{"compound": "Pd4AgSn", "system": "(100) film, about 8 Å thick (on the ordered crystal's own axes), with Cu for the outermost Pd", "method": "TM", "remark": "doubtful", "density of states within about 0.2 eV of the Fermi level [states/eV per atom]": 0.406}
{"compound": "tetragonal Mg₅La₂Y (1 1 0)", "space_group": "I4/mmm, #139", "system": "10.3 Å film", "method": "HSE", "density of states within about 0.2 eV of the Fermi level [states/eV per atom]": 0.659}
{"compound": "Au5Cu", "system": "(010) film, about 8 Å thick ({11-20} on the underlying hexagonal axes), with Li for the outermost Au", "method": "r²SCAN", "density of states within about 0.2 eV of the Fermi level [states/eV per atom]": 0.334}
{"compound": "orthorhombic Nb₅Bi (1 0 0)", "space_group": "Cmmm, #65", "system": "9.2 Å film", "method": "GGA-PBEsol", "density of states within about 0.2 eV of the Fermi level [states/eV per atom]": 0.924}
{"compound": "hexagonal Sc₃PtZn₃Si₂", "space_group": "P6̄2m, #189", "method": "HSE12s", "density of states within about 0.2 eV of the Fermi level [states/eV per atom]": 0.288}
{"compound": "YZnGa₃", "system": "thin film exposing the (100) face, about 8 Å thick, with In for the outermost Ga", "method": "r²SCAN", "density of states within about 0.2 eV of the Fermi level [states/eV per atom]": 0.360}
{"compound": "tetragonal Sc₂Mn₂CSi₂", "space_group": "I4/mmm, #139", "method": "r²SCAN", "density of states within about 0.2 eV of the Fermi level [states/eV per atom]": 0.648, "spin polarisation near the Fermi level [%]": -23.01, "largest spin moment on one atom [μB]": 3.113}
{"compound": "rhombohedral Pt₂AgCu₄ (112̄0)", "space_group": "R3m, #160", "system": "5.4 Å film", "method": "BEEF-vdW", "density of states within about 0.2 eV of the Fermi level [states/eV per atom]": 0.394}
{"compound": "orthorhombic Rh₆NiAl₅ (0 1 0)", "space_group": "Cmmm, #65", "system": "12.6 Å film", "method": "N12", "density of states within about 0.2 eV of the Fermi level [states/eV per atom]": 0.732, "spin polarisation near the Fermi level [%]": -27.34, "largest spin moment on one atom [μB]": 0.514}
{"compound": "tetragonal AuGeP₂ (1 1 0)", "space_group": "I4̄2d, #122", "system": "5.9 Å film", "method": "TASK", "density of states within about 0.2 eV of the Fermi level [states/eV per atom]": 0.566}
{"compound": "hexagonal Sc₃PtGa₂Al₃", "space_group": "P6̄2m, #189", "method": "v2-sregTM", "density of states within about 0.2 eV of the Fermi level [states/eV per atom]": 0.267}
{"compound": "TiMo2Al2", "space_group": "P4/mbm", "method": "r2SCAN+SOC", "density of states within about 0.2 eV of the Fermi level [states/eV per atom]": 0.322}
{"compound": "rhombohedral CaPdCuZn (112̄0)", "space_group": "R3m, #160", "system": "8.5 Å film", "method": "v2-sregTM", "density of states within about 0.2 eV of the Fermi level [states/eV per atom]": 0.478}
{"compound": "rhombohedral SrLa₂P (112̄0)", "space_group": "R3m, #160", "system": "6.1 Å film", "method": "r2SCAN+rVV10+SOC", "density of states within about 0.2 eV of the Fermi level [states/eV per atom]": 1.336}
{"compound": "Ta4IrCo", "space_group": "P4/mcc", "system": "(101) surface, 7.8 Å film", "method": "HSE", "density of states within about 0.2 eV of the Fermi level [states/eV per atom]": 0.644}
{"compound": "monoclinic V₂CuGa", "space_group": "P2₁/m, #11", "method": "DFT-LDA", "density of states within about 0.2 eV of the Fermi level [states/eV per atom]": 0.656}
{"compound": "tetragonal Zr₄AgZn (1 1 0)", "space_group": "P4/mmm, #123", "system": "9.2 Å film", "method": "BEEF-vdW", "density of states within about 0.2 eV of the Fermi level [states/eV per atom]": 1.268}
{"compound": "tetragonal LaSc₅Rh₄ (1 0 1)", "space_group": "P4/mmm, #123", "system": "12.6 Å film", "method": "r²SCAN", "remark": "doubtful", "density of states within about 0.2 eV of the Fermi level [states/eV per atom]": 0.624}
{"compound": "ScHf₅C₆", "system": "thin film exposing the (010) face, about 10 Å thick ({110} on the underlying cubic axes)", "method": "SCAN+rVV10", "density of states within about 0.2 eV of the Fermi level [states/eV per atom]": 0.355}
{"compound": "SrScPd2Al", "space_group": "I-4m2", "system": "(100) surface, 4.3 Å film", "method": "HSE12s+SOC", "density of states within about 0.2 eV of the Fermi level [states/eV per atom]": 0.763}
{"compound": "tetragonal LaFeGe₃ (1 0 0)", "space_group": "I4mm, #107", "system": "6.5 Å film", "method": "GGA-PBEsol", "density of states within about 0.2 eV of the Fermi level [states/eV per atom]": 0.800, "spin polarisation near the Fermi level [%]": -51.08, "largest spin moment on one atom [μB]": 1.953}
{"compound": "trigonal LaYGa₂Al₂ (112̄0)", "space_group": "P3̄m1, #164", "system": "6.4 Å film", "method": "HSE", "density of states within about 0.2 eV of the Fermi level [states/eV per atom]": 0.398}
{"compound": "orthorhombic Pt₂PdB (1 0 0)", "space_group": "Cmcm, #63", "system": "6.7 Å film", "method": "HSE12s", "remark": "doubtful", "density of states within about 0.2 eV of the Fermi level [states/eV per atom]": 0.289}
{"compound": "hexagonal Ag₃Zn₃In (0001)", "space_group": "P6₃/m, #176", "system": "11.6 Å film", "method": "HSE12s", "density of states within about 0.2 eV of the Fermi level [states/eV per atom]": 0.237}
{"compound": "ZrCo4Ge6", "space_group": "I-42m", "system": "(100) surface, 9.2 Å film", "method": "DFT-LDA", "density of states within about 0.2 eV of the Fermi level [states/eV per atom]": 0.688}
{"compound": "Co4Ni5", "space_group": "I4/mmm", "system": "(100) surface, 7.4 Å film", "method": "r2SCAN+SOC", "density of states within about 0.2 eV of the Fermi level [states/eV per atom]": 0.993, "largest spin moment on one atom [μB]": 2.054, "largest orbital moment on one atom, in size [μB]": 0.080}
{"compound": "rammelsbergite (NiAs2)", "space_group": "Pnnm", "system": "(100) surface, 7.1 Å film", "method": "r2SCAN+rVV10", "density of states within about 0.2 eV of the Fermi level [states/eV per atom]": 0.468}
{"compound": "monoclinic CrAs₂ (1 0 0)", "space_group": "C2/m, #12", "system": "3.8 Å film", "method": "r²SCAN", "density of states within about 0.2 eV of the Fermi level [states/eV per atom]": 0.564, "spin polarisation near the Fermi level [%]": 37.06, "largest spin moment on one atom [μB]": 2.785}
{"compound": "rhombohedral La₂Al₂Se", "space_group": "R3̄m, #166", "method": "HSE", "density of states within about 0.2 eV of the Fermi level [states/eV per atom]": 0.342}
{"compound": "Ni6SbTe2", "space_group": "I4mm", "method": "GGA-PBEsol", "density of states within about 0.2 eV of the Fermi level [states/eV per atom]": 0.712}
{"compound": "tetragonal TaW₄Ir₅ (1 1 0)", "space_group": "P4/mmm, #123", "system": "5.9 Å film", "method": "r²SCAN", "density of states within about 0.2 eV of the Fermi level [states/eV per atom]": 0.891}
{"compound": "tetragonal Mg₂Rh₂Zn (1 0 1)", "space_group": "P4/mbm, #127", "system": "13.2 Å film", "method": "r2SCAN+D3(BJ)-ATM", "remark": "doubtful", "density of states within about 0.2 eV of the Fermi level [states/eV per atom]": 0.489}